At the DFT (r2SCAN) level, an O atom (bonded to 2 In and 2 Zn; 3.18 Å from the defect) at an O vacancy holding two H (charge 0; as two H on metals; the missing O was bonded to 2 In and 2 Zn; nearest metals Zn at 2.0 Å, In at 2.1 Å, In at 2.2 Å, Zn at 2.5 Å and Zn at 3.4 Å) in amorphous indium gallium zinc oxide with an atomic ratio of In:Ga:Zn = 2:1:1 (remark: not checked against measurements; a learned potential made the glass; with the core hole its sign may differ) shows an initial-state O 1s binding energy relative to the average for oxygen in the defect-free film of 0.26 eV and an O 1s BE shift (initial state only, same atom, defective minus pristine) of -0.05 eV. According to DFT (r2SCAN), an O atom (bonded to 1 In, 1 Ga and 2 Zn; 3.81 Å from the defect) at interstitial H (charge -1; as a hydroxyl; nearest metals Zn at 2.5 Å, Ga at 2.6 Å, Ga at 2.6 Å, Zn at 2.7 Å and In at 3.0 Å) in InGaZnO4 with an amorphous structure (remark: not checked against measurements; a learned potential made the glass; it may ionize in a larger cell; metals trap two of the electrons, and in HSE06 such forms are almost never as stable as charge +1; includes a lasting rearrangement of the glass; without the cell's charged background, about 0.2 eV higher per unit of positive charge; with the core hole its sign may differ) has an initial-state O 1s binding energy relative to the average for oxygen in the defect-free film of 0.08 eV and an O 1s BE shift (initial state only, same atom, defective minus pristine) of 0.17 eV. According to DFT (r2SCAN), an O atom (bonded to 3 Ga; 1.59 Å from the defect) at interstitial H (charge -1; as a hydroxyl; nearest metals Ga at 2.5 Å, Ga at 2.5 Å, Ga at 2.8 Å, Ga at 3.0 Å and Ga at 3.0 Å) in amorphous Ga2O3 (remark: not checked against measurements; a learned potential made the glass; metals trap two of the electrons, and in HSE06 such forms are almost never as stable as charge +1; includes a lasting rearrangement of the glass; without the cell's charged background, about 0.2 eV higher per unit of positive charge; with the core hole its sign may differ) has an initial-state O 1s binding energy relative to the average for oxygen in the defect-free film of -0.51 eV and an O 1s BE shift (initial state only, same atom, defective minus pristine) of -0.86 eV. According to DFT (r2SCAN), an O atom (bonded to 1 In, 1 Ga and 2 Zn; 3.24 Å from the defect) at interstitial H (charge +1; as a hydroxyl; nearest metals Zn at 2.3 Å, Zn at 2.5 Å, In at 2.7 Å, Ga at 2.9 Å and Ga at 3.0 Å) in amorphous In-Ga-Zn oxide (In:Ga:Zn = 2:2:1) (remark: not checked against measurements; a learned potential made the glass; includes a lasting rearrangement of the glass; without the cell's charged background, about 0.2 eV higher per unit of positive charge; with the core hole its sign may differ) has an initial-state O 1s binding energy relative to the average for oxygen in the defect-free film of 1.02 eV and an O 1s BE shift (initial state only, same atom, defective minus pristine) of 0.19 eV.